Simulation summary

r2SCAN meta-GGA gives an O atom (bonded to 3 In; 2.72 Å from the defect) at an O vacancy holding one H (charge -1; as H on metal; the missing O was bonded to 4 In; nearest metals In at 1.7 Å, In at 1.9 Å, In at 2.6 Å, In at 2.6 Å and In at 4.0 Å) in amorphous In-Ga-Zn-O (In:Ga:Zn = 10:1:1) (remark: not checked against measurements; a learned potential made the glass; it may ionize in a larger cell; metals trap two of the electrons, and in HSE06 such forms are almost never as stable as charge +1; without the cell's charged background, about 0.2 eV higher per unit of positive charge; with the core hole its sign may differ) an O 1s binding energy shift without final-state effects, relative to the O average in the defect-free film of -0.19 eV and an O 1s binding energy shift in the initial-state approximation, relative to the same atom without the defect of -0.29 eV.
r2SCAN meta-GGA predicts that an O vacancy near the interface of SiO2 on Si3N4 (model 2) (at a depth of 1.3 Å in amorphous SiO2 from interface 1, 2-fold coordinated by Si, E_F = E_VBM of a-Si3N4, relative to molecular O2) (remark: one site in one model; not checked against measurements) has an E^f (q = 0) of 6.02 eV.
PBE0-D3(BJ)//ωB97X-D3(BJ) gives the Co(CF3)(CO)2⁻ + CO channel of dissociative attachment to Co(CF3)(CO)3 in the gas phase (remark: not checked against measurements; the double hybrid and the other functionals disagree; a ground state's spin is unsure) a 0 K thermochemical threshold energy of -0.88 eV.
rev-vdW-DF2 gives a PtSSe (S-Pt-Se from the bottom) on HfS2 bilayer midway between AbC AbC and AbC BcA stacking (stacking order: bottom → top, anions: uppercase, in-plane lattices: strained to match) (remark: not checked against measurements; sensitive to the choice of valence shells) a relative energy with respect to AbC AbC stacking of 33.60 meV per unit cell and a distance from the top atomic plane of the lower layer to the bottom atomic plane of the upper layer of 3.028 Å.
r2SCAN on HSE06 geometries predicts that a Sr–Ta defect pair (Sr_Zr–Ta_Zr) in monoclinic zirconium oxide (charge -2, spin 1/2, about C1 symmetry, nucleus: O with 3 Zr at 2.07 to 2.36 Å and 1 Ta at 2.27 Å, 2.27 Å from the atom with the most spin) has a local spin population from Voronoi analysis of 0.035 electrons.
HSE06 hybrid DFT gives vanadium (V, which isn't a vacancy) on Si's site next to a vacancy of Si in 4H-SiC in P63mc (4H polytype, charge -2, spin 1/2, on the hexagonal site of Si and the quasi-cubic site of Si, about C1 symmetry) (remark: the ground state is unsure) a total spin population on the C atoms of 1.04 electrons, a total spin population on the Si atoms of 0.04 electrons and a total spin population on the V atoms of -0.07 electrons.
r2SCAN+rVV10//rev-vdW-DF2 predicts that the sublimation Er2(OtBu)2(C5H5)4(s) → Er2(OtBu)2(C5H5)4(g) (molecular crystal, SG P21/c, 2 f.u./primitive cell) (remark: the same calculation in rev-vdW-DF2 missed its lab check on differences between like compounds) has an energy of sublimation in the static-lattice approximation of 179.9 kJ mol⁻¹ and an enthalpy of sublimation at 298 K of 175.8 kJ mol⁻¹.
r2SCAN meta-GGA predicts that Zr substituting for Ni (Zr_Ni) in Ni2Al3 intermetallic in P-3m1 has a Zr Bader charge of 0.93 e, a μ(Zr) of 0 Bohr magnetons, a relaxation volume of 16.1 Å3, a shortest Zr-Al interatomic distance of 2.65 Å and a shortest Zr-Ni interatomic distance of 2.75 Å.